DFT results

- TiPt₂Ga in P6₃/mmc: r²SCAN+SOC DOS near EF (about ±0.2 eV) 0.460 states/eV per atom
- TiTaC in R3m: LDA (VWN) DOS near EF (about ±0.2 eV) 0.692 states/eV per atom, mean Fermi velocity ⟨vF⟩ 3.519 10⁵ m/s
- La₂GaSi in Pmc2₁: r²SCAN+SOC DOS near EF (about ±0.2 eV) 0.894 states/eV per atom
- BaMg₄Ge₃ in P4/mmm: HSE06 hybrid DFT DOS near EF (about ±0.2 eV) 0.074 states/eV per atom
- ordered FeSi₀.₅Ge₀.₅ in P4/mmm: HSE06 hybrid DFT DOS near EF (about ±0.2 eV) 0.087 states/eV per atom, shear modulus (VRH average) 71.95 GPa, E_VRH 197.5 GPa, C11 352.6 GPa, C12 279.4 GPa, C13 139.7 GPa
- niobium subcarbide in P-3m1, -1.2% uniaxial strain along [0001]: DFT (PBEsol) DOS near EF (about ±0.2 eV) 0.517 states/eV per atom, mean Fermi velocity ⟨vF⟩ 3.041 10⁵ m/s, strain energy per atom 2.514 meV/atom, uniaxial normal stress (compression negative) -4.443 GPa
- Ca₂Pd₃Al in R-3m: MS-B86bl DOS near EF (about ±0.2 eV) 0.388 states/eV per atom
- VPt₃ in Pm-3m, +1.5% uniaxial strain along [001]: DFT (PBEsol) DOS near EF (about ±0.2 eV) 1.079 states/eV per atom, spin polarization around the Fermi energy 74.11 %, largest single-site spin moment (m_max) 1.431 Bohr magnetons, strain energy per atom 2.570 meV/atom, uniaxial normal stress (compression negative) 3.817 GPa [measured: unstrained VPt3 (phase not stated): ordered moment = 1 μB (for V, 1.7 K, atomically ordered)]
- FeZn in Pm-3m: SCAN DOS near EF (about ±0.2 eV) 0.526 states/eV per atom, mean Fermi velocity ⟨vF⟩ 5.358 10⁵ m/s, spin polarization around the Fermi energy -49.38 %, largest single-site spin moment (m_max) 2.822 Bohr magnetons
- MgTaCu₄ in F-43m: r²SCAN-L DOS near EF (about ±0.2 eV) 0.678 states/eV per atom
- ordered TiPtNiIn₀.₅Al₀.₅ in P-4m2, +1% uniaxial strain along [001], other dimensions held: OFR2 DOS near EF (about ±0.2 eV) 0.798 states/eV per atom
- PdAl₂ in P-62m: DFT-LDA DOS near EF (about ±0.2 eV) 0.333 states/eV per atom, ΔE relative to Fm-3m 29.58 meV/atom
- W2Ru3Al3 in P-6m2: r2SCAN meta-GGA (remark: doubtful) DOS near EF (about ±0.2 eV) 0.588 states/eV per atom
- ZrAuCl6 in P-1: HSE06+D3(BJ) DOS near EF (about ±0.2 eV) 0.517 states/eV per atom
- Y₂NiCu in Amm2, on the lattice of La2NiCu: DFT (PBEsol) DOS near EF (about ±0.2 eV) 0.771 states/eV per atom, mean Fermi velocity ⟨vF⟩ 3.647 10⁵ m/s, unscreened plasma energy averaged over polarisation directions 3.522 eV, orientation-averaged ρλ product 16.42 10⁻¹⁶ Ω m²
- HfWZr₂C₄ in Pmmm, on the lattice of HfWTi2C4: optPBE-vdW DOS near EF (about ±0.2 eV) 0.302 states/eV per atom
- MgSn₂ in C2/c, on the lattice of MgIn2: DFT (PBEsol) DOS near EF (about ±0.2 eV) 0.454 states/eV per atom, unscreened plasma energy averaged over polarisation directions 7.034 eV, orientation-averaged ρλ product 10.46 10⁻¹⁶ Ω m²
- Ba₄Cu in Pm-3m, on the lattice of Ba4Pt: r²SCAN+D3(BJ)-ATM DOS near EF (about ±0.2 eV) 1.026 states/eV per atom
- Rb₂WOCl₅ in I4mm, +1.5% uniaxial strain along [001], other dimensions held: r2SCAN meta-GGA DOS near EF (about ±0.2 eV) 0.447 states/eV per atom, strain energy per atom 0.396 meV/atom, uniaxial normal stress (compression negative) 0.316 GPa
- Nb3In in Cmmm: DFT-LDA DOS near EF (about ±0.2 eV) 0.957 states/eV per atom
- Au₂AgZn in P4/mmm, at 12 GPa: AM05 (remark: doubtful: the cells may differ in a second way, such as a distortion that only some of them made, so their differences needn't come from the stated change) DOS near EF (about ±0.2 eV) 0.277 states/eV per atom, mean Fermi velocity ⟨vF⟩ 10.02 10⁵ m/s
- Sn2Pb3Si3 in Cmm2, +0.5% biaxial strain in the (001) plane: r2SCAN meta-GGA DOS near EF (about ±0.2 eV) 0.112 states/eV per atom, strain energy per atom 0.338 meV/atom, mean in-plane normal stress in the tension-positive convention 0.348 GPa
- HfV₂ in I4/mmm: DFT-LDA DOS near EF (about ±0.2 eV) 1.242 states/eV per atom, mean Fermi velocity ⟨vF⟩ 2.922 10⁵ m/s
- Sn₃Ge₂C in I-4m2: mBEEF DOS near EF (about ±0.2 eV) 0.107 states/eV per atom